* Mn2FeSi [Fm-3m], Mn_Si×, cell size N_atoms = 32: PBEsol (remark: not the ground state; doubtful) average outward movement of the atoms coordinating the defect site 0.003 Å, maximum host-atom displacement Δr_max 0.036 Å
* Mg2HgS2Se [P3m1], neutral Mg vacancy (next to 3 S and 1 Se), 24-atom cell: PBEsol average outward movement of the atoms coordinating the defect site -0.081 Å, maximum host-atom displacement Δr_max 0.375 Å
* LiCu3 [I4/mmm], Va_Li×, cell size N_atoms = 32: r²SCAN average outward movement of the atoms coordinating the defect site -0.045 Å, maximum host-atom displacement Δr_max 0.046 Å
* Hf7TiC4N4 [Pmm2], Va_C× (next to 4 Hf and 2 Ti), cell size N_atoms = 32: PBE average outward movement of the atoms coordinating the defect site 0.106 Å, maximum host-atom displacement Δr_max 0.171 Å
* ZnCr2O4 [I41/amd], Va_Cr×, cell size N_atoms = 28: PBE average outward movement of the atoms coordinating the defect site 0.179 Å, maximum host-atom displacement Δr_max 0.250 Å
* Ru2RhNiAl4 [R-3m], Rh_Ru×, cell size N_atoms = 32: PBE average outward movement of the atoms coordinating the defect site 0.005 Å, maximum host-atom displacement Δr_max 0.027 Å
* Nb5Se4 [I4/m], Nb_Se×, cell size N_atoms = 27: PBEsol average outward movement of the atoms coordinating the defect site -0.015 Å, maximum host-atom displacement Δr_max 0.172 Å
* YAg4In [F-43m], Ag_Y×, cell size N_atoms = 24: LDA average outward movement of the atoms coordinating the defect site -0.049 Å, maximum host-atom displacement Δr_max 0.271 Å
* Sb2S3 [R-3m], Va_S× (3-fold site), cell size N_atoms = 35: PBE+D3(BJ) average outward movement of the atoms coordinating the defect site -0.128 Å, maximum host-atom displacement Δr_max 0.149 Å
* BaAlGe [P-6m2], Va_Ge×, cell size N_atoms = 24: r²SCAN average outward movement of the atoms coordinating the defect site -0.076 Å, maximum host-atom displacement Δr_max 0.076 Å
* SrPd2As2 [I4/mmm], Va_Sr×, cell size N_atoms = 25: PBE (remark: doubtful: the cell's symmetry or starting geometry may have kept it from a lower structure) average outward movement of the atoms coordinating the defect site 0.008 Å, maximum host-atom displacement Δr_max 0.028 Å
* In7Te10 [R32], neutral Te vacancy (site 5 of 5), 34-atom cell: PBEsol average outward movement of the atoms coordinating the defect site -0.507 Å, maximum host-atom displacement Δr_max 0.565 Å
* CdZn3Sn2O8 [Imm2], Va_O× (next to 1 Cd, 1 Sn and 2 Zn), cell size N_atoms = 28: PBEsol average outward movement of the atoms coordinating the defect site -0.084 Å, maximum host-atom displacement Δr_max 0.377 Å
* Pb3Sn3S5Se [Cm], Va_Pb× (next to 6 S), cell size N_atoms = 36: PBEsol average outward movement of the atoms coordinating the defect site 0.093 Å, maximum host-atom displacement Δr_max 0.147 Å
* TiTaNbO6 [C2/m], Ta_Ti×, cell size N_atoms = 36: PBEsol average outward movement of the atoms coordinating the defect site 0.001 Å, maximum host-atom displacement Δr_max 0.241 Å
* ordered Ga0.5Al0.5N [P3m1], Va_N× (next to 1 Al and 3 Ga), +0.5% biaxial strain in the (0001) plane, 36-atom supercell: PBEsol average outward movement of the atoms coordinating the defect site -0.064 Å, maximum host-atom displacement Δr_max 0.093 Å
* HfGeO4 [Cmmm], Va_O× (next to 1 Ge and 2 Hf), biaxially strained by -0.8% in the (010) plane (ordered-cell indices), supercell of 24 atoms: PBEsol average outward movement of the atoms coordinating the defect site -0.139 Å, maximum host-atom displacement Δr_max 0.495 Å
* In2Ga5AlN8 [Pm], Va_N× (site 8 of 8), cell size N_atoms = 32: PBE average outward movement of the atoms coordinating the defect site -0.018 Å, maximum host-atom displacement Δr_max 0.271 Å
* ordered Sc0.5In0.5N [P3m1], Va_In× (site 2 of 3), cell size N_atoms = 36: r²SCAN average outward movement of the atoms coordinating the defect site 0.127 Å, maximum host-atom displacement Δr_max 0.131 Å
* SrPd2AsP [I4mm], Va_P×, cell size N_atoms = 25: r²SCAN average outward movement of the atoms coordinating the defect site 0.398 Å, maximum host-atom displacement Δr_max 0.512 Å
* ZrSnS2Se2 [Pm], Sn_Se× (next to 2 Sn and 1 Zr), cell size N_atoms = 24: PBE+D3(BJ) average outward movement of the atoms coordinating the defect site 0.112 Å, maximum host-atom displacement Δr_max 0.423 Å
* Ba2SrTi3O9 [P4mm], Va_O× (site 6 of 6), cell size N_atoms = 30: PBE average outward movement of the atoms coordinating the defect site 0.382 Å, maximum host-atom displacement Δr_max 0.382 Å
* SnGeSb4Te8 [C2/m], Va_Sb× (site 2 of 2), cell size N_atoms = 42: rVV10 average outward movement of the atoms coordinating the defect site -0.029 Å, maximum host-atom displacement Δr_max 0.276 Å
* ordered Hf0.5Ti0.5O2 [P-421m], Va_Hf×, cell size N_atoms = 24: PBEsol average outward movement of the atoms coordinating the defect site 0.182 Å, maximum host-atom displacement Δr_max 0.511 Å
* Ti4AlGeC2 [P-6m2], Al_Ge×, biaxially strained by -1.2% in the (0001) plane (ordered-cell indices), supercell of 32 atoms: PBE average outward movement of the atoms coordinating the defect site 0.011 Å, maximum host-atom displacement Δr_max 0.029 Å
* MnRh2Ti [Fm-3m], neutral Rh vacancy, 32-atom cell: PBEsol average outward movement of the atoms coordinating the defect site -0.093 Å, maximum host-atom displacement Δr_max 0.100 Å
* cubic perovskite RbZnF3 [Pm-3m], Va_Zn×, cell size N_atoms = 35: r²SCAN average outward movement of the atoms coordinating the defect site 0.272 Å, maximum host-atom displacement Δr_max 0.275 Å
* CoC2N2S2 [C2/m], Va_S×, cell size N_atoms = 28: rVV10 average outward movement of the atoms coordinating the defect site 0.002 Å, maximum host-atom displacement Δr_max 0.246 Å
* delafossite PdCoO2 [R-3m], Va_Pd×, cell size N_atoms = 28: PBE average outward movement of the atoms coordinating the defect site 0.030 Å, maximum host-atom displacement Δr_max 0.030 Å
* AuCu3-type YIn3 [Pm-3m], neutral In-on-Y antisite, 32-atom cell: PBEsol average outward movement of the atoms coordinating the defect site -0.015 Å, maximum host-atom displacement Δr_max 0.015 Å
* B2CS [R3m], S_C×, cell size N_atoms = 28: PBEsol average outward movement of the atoms coordinating the defect site 0.269 Å, maximum host-atom displacement Δr_max 0.280 Å
* HfZrSe4 [P-3m1], neutral Zr vacancy, 36-atom cell: PBE+D3(BJ) average outward movement of the atoms coordinating the defect site -0.127 Å, maximum host-atom displacement Δr_max 0.143 Å